First-principles data

DFT-PBE run on NiAs-type SnPt, +2% uniaxial strain along [11-20] finished: lattice constant c = 5.501 Å, density = 12.43 g/cm³, mean distance to the nearest neighbour = 2.767 Å, shortest distance from Sn to its first shell of neighbours = 2.783 Å, longest distance from Sn to its first shell of neighbours = 2.788 Å, mean transverse strain = -0.783 %; vs expt.: unstrained SnPt (niggliite, P63/mmc): a = 4.1, c = 5.432 Å; unstrained SnPt (niggliite, nickeline group, P63/mmc): density = 13.18 g/cm³